Within r2SCAN, SrNiIrP2 in I-4m2 is found to have a magnitude of the Ni quadrupole coupling constant of 14.9 MHz, a highest Ni NQR frequency of 7.47 MHz, a Vzz(P) of -1.04 ×10²¹ V/m² and an asymmetry parameter of the electric field gradient at P of 0.37.
Within r2SCAN, tetragonal Ca5PdGa2 in #140 is found to have a magnitude of the Ga quadrupole coupling constant of 24.9 MHz and a highest Ga NQR frequency of 12.5 MHz.
tetragonal CsAuO in #139 was studied in r2SCAN+rVV10, where its magnitude of the O quadrupole coupling constant equals 7.40 MHz and its highest O NQR frequency equals 2.19 MHz.
monoclinic CaHCl2 in #12 was studied in r2SCAN+rVV10, where its magnitude of the H quadrupole coupling constant equals 0.212 MHz and its highest H NQR frequency equals 0.163 MHz.
Within r2SCAN, tetragonal ZrNb2Ge2 in #127 is found to have a magnitude of the Nb quadrupole coupling constant of 16.8 MHz, a highest Nb NQR frequency of 2.79 MHz, a Vzz(Ge) of 5.53 ×10²¹ V/m², an asymmetry parameter of the electric field gradient at Ge of 0.80, a magnitude of the Ge quadrupole coupling constant of 26.2 MHz and a highest Ge NQR frequency of 4.14 MHz.
Within r2SCAN, hexagonal NbMnSi in #189 is found to have a magnitude of the Mn quadrupole coupling constant of 6.91 MHz and a highest Mn NQR frequency of 2.00 MHz.
Within r2SCAN+U, tetragonal Mg30CoAlO32 in #123 is found to have a magnitude of the Al quadrupole coupling constant of 1.95 MHz and a highest Al NQR frequency of 0.586 MHz.
Within r2SCAN+rVV10, monoclinic K3NbBr2Cl6 in #12 is found to have a magnitude of the Br quadrupole coupling constant of 28.9 MHz and a highest Br NQR frequency of 14.4 MHz.
monoclinic BiMnIn2Se6 in #15 was studied in r2SCAN+rVV10, where its magnitude of the Mn quadrupole coupling constant equals 3.63 MHz, its highest Mn NQR frequency equals 1.09 MHz, its Vzz(In) equals 6.74 ×10²¹ V/m², its asymmetry parameter of the electric field gradient at In equals 0.44, its magnitude of the In quadrupole coupling constant equals 126 MHz and its highest In NQR frequency equals 20.6 MHz.
Within r2SCAN, orthorhombic MgZr3N in #63 is found to have a magnitude of the N quadrupole coupling constant of 0.342 MHz and a highest N NQR frequency of 0.272 MHz.
Within r2SCAN+rVV10, LaBi2Sb in P4/mmm is found to have a magnitude of the Bi quadrupole coupling constant of 601 MHz, a highest Bi NQR frequency of 100 MHz, a Vzz(Sb) of 38.2 ×10²¹ V/m², an asymmetry parameter of the electric field gradient at Sb of 0.00, a magnitude of the Sb quadrupole coupling constant of 502 MHz and a highest Sb NQR frequency of 151 MHz.
orthorhombic CsAg2TaTe4 in #40 was studied in r2SCAN+rVV10, where its magnitude of the Ta quadrupole coupling constant equals 309 MHz and its highest Ta NQR frequency equals 60.4 MHz.